DFT results

ordered Na<sub>0.5</sub>Li<sub>0.5</sub>Cl (space group P4/mmm) by PBE+D4 → energy of mixing from LiCl and NaCl in the Fm-3m structure 41.52 meV/atom